Simulation summary

ZrW2S2Se4 (P-3m1) by r2SCAN (remark: doubtful: it includes the strain energy of another functional's geometry) -> ΔE_f -0.7 eV per atom
Ti3Si5 (P-62m) by MS0 -> ΔE_f -0.2 eV per atom
BiSbTe2S (P2/m) by LDA (remark: doubtful: it includes the strain energy of another functional's geometry) -> ΔE_f -0.2 eV per atom
SnCaAs₂ (I4̄2d) by r²SCAN+D3(BJ)-ATM -> ΔE_f -0.6 eV per atom
NbHfN₂ (P6₃/mmc) by r2SCAN -> ΔE_f -1.5 eV per atom
Ni₄CaO₈ (R3̄m) by rev-vdW-DF2 (remark: doubtful: it includes the strain energy of another functional's geometry) -> ΔE_f -1.3 eV per atom
chalcopyrite copper gallium diselenide by LAK (remark: doubtful: it includes the strain energy of another functional's geometry) -> ΔE_f -0.6 eV per atom; vs lab value: formation enthalpy -316.6 kJ/mol
CuCa₂S₃ (Immm) by SevenNet-l3i5 (machine-learned potential) -> ΔE_f -1.4 eV per atom
YMn2Ga2C (P4/mmm) by WC (remark: doubtful: it includes the strain energy of another functional's geometry) -> ΔE_f -0.4 eV per atom
BiBa₄TeSBr (I4̄m2) by r2SCAN -> ΔE_f -2.0 eV per atom
SiGe3S4Se4 (P1) by r2SCAN -> ΔE_f -0.4 eV per atom
Pb2Ge3 (C2/m) by optB86b-vdW (remark: doubtful: it includes the strain energy of another functional's geometry) -> ΔE_f 0.2 eV per atom